Simulation summary

| crystal | symmetry | case | functional | result | expt. |
|---|---|---|---|---|---|
| orthorhombic B<sub>2</sub>Fe<sub>2</sub>ReW | Pmn2<sub>1</sub> | - | r²SCAN | volume per atom 10.4 Å^3/atom | - |
| monoclinic Y<sub>2</sub>(OH)<sub>2</sub>F<sub>4</sub>·3H<sub>2</sub>O | C2/m | - | r2SCAN+rVV10 | magnetic moment 0.00 μ_B/atom | - |
| Cu3(TeO3)2Br2 | C2/m | - | r2SCAN+rVV10 | max. atomic moment 0.62 Bohr magnetons; magnetisation μ<sub>0M</sub> 0.00 T | - |
| triclinic K<sub>6</sub>Mn<sub>7</sub>O<sub>18</sub>Sb<sub>3</sub> | P-1 | - | r2SCAN+U | calculated density 4.50 g/cm³; energy relative to competing phases 43 meV/atom | - |
| Ca2NF | I41/amd | compare: mixture | LDA | DFT-LDA atomic volume 14.30 Å^3/atom; E<sub>f</sub> (LDA) -2.344 eV atom⁻¹ | - |
| ZnInNTe | Pna21 | - | r²SCAN | volume per atom 20.9 Å^3/atom | - |
| K2NiVCl6 | I4/m | - | r2SCAN+rVV10 | computed smallest direct gap 0.55 eV | - |
| triclinic AlKNi<sub>2</sub>O<sub>6</sub> | P1 | - | r2SCAN+rVV10 | computed smallest direct gap 2.06 eV | - |
| monoclinic Br<sub>5</sub>Li<sub>3</sub>NaRb | P2<sub>1</sub> | - | GGA-PBE | computed smallest direct gap 4.36 eV | - |
| Cs2CuMnF6 | I4/mmm | element: Cu | r2SCAN+U+V (U and V by linear response) | energy gap at the r²SCAN+U+V level 3.25 eV | - |
| monoclinic CuO<sub>3</sub>V | C2/m | - | r2SCAN+U | volume per atom 13.6 Å^3/atom | - |
| K4V5O14 | C2 | - | r²SCAN | volume per atom 16.2 Å^3/atom | - |
| trigonal Au<sub>3</sub>Cs<sub>5</sub>O<sub>3</sub>Te | P-3m1 | - | r²SCAN | magnetic moment 0.00 μ_B/atom | - |
| monoclinic Al<sub>2</sub>H<sub>8</sub>Mg | C2/m | gap: HSE06 | the Bethe-Salpeter equation (on r2SCAN's bands) | BSE binding energy of the lowest singlet exciton 0.615 eV; energy offset ΔE of the lowest optically bright exciton from the lowest singlet state 551 meV; total oscillator strength per unit volume of the lowest-energy bright exciton 0.32 per nm³; oscillator strength f of the lowest-energy bright exciton, maximized over light polarization 0.9 per nm³; exciton singlet–triplet splitting 208.6 meV | - |
| MnBiS2Br | C2/m, monoclinic | - | r2SCAN+rVV10 | magnetic moment 0.00 μ_B/atom | - |
| SrCaFe2O5 | C2 | - | r2SCAN+U | max. atomic moment 3.88 Bohr magnetons; magnetisation μ<sub>0M</sub> 0.00 T; energy gain of the FM state over the most stable alternative spin configuration -239.3 meV per magnetic atom | - |
| AgGdLi8 | P4/mmm, tetragonal | - | r²SCAN | volume per atom 21.3 Å^3/atom | - |
| tetragonal ClFeH<sub>2</sub>O<sub>2</sub> | P-42<sub>1</sub>m | - | r²SCAN | energy relative to competing phases 52 meV/atom | - |
| ScPdZn2 | Cmcm | - | r²SCAN | magnetic moment 0.00 μ_B/atom | - |
| monoclinic ClHMgO | P2<sub>1</sub>/m | - | vdW-DF3-opt2 | ΔE<sub>f</sub> -1.99 eV atom⁻¹ | ClHMgO (phase not stated): formation enthalpy = -191.3 kcal/mol (298 K) |
| rhombohedral Ni<sub>2</sub>SmZn | R-3m | - | GGA-PBE | bulk elastic modulus 108 GPa | - |
| hexagonal AsNa<sub>3</sub> | P6<sub>3</sub>/mmc | - | DD-r2SCANH with spin-orbit coupling | computed band-gap energy 1.15 eV | - |
| vacancy-ordered double perovskite Br<sub>6</sub>Cs<sub>2</sub>Pt | - | gap: HSE06, wavelength: 589, thickness: 500 | r2SCAN+rVV10 with independent particles and HSE06's gap | high-frequency dielectric constant ε<sub>∞</sub> in the independent-particle approximation 4.33 | - |
| monoclinic N<sub>5</sub>ScTi<sub>3</sub> | Cm | - | an optimally tuned hybrid (PBE-based) | computed energy difference ΔE<sub>g</sub> between the smallest direct and fundamental band gaps using the optimally tuned (OT) hybrid 0.44 eV; optimally tuned short-range exact-exchange fraction 11.3 %; ⟨r²⟩ − ⟨r⟩² of the Wannier function used for tuning 1.89 Å² | - |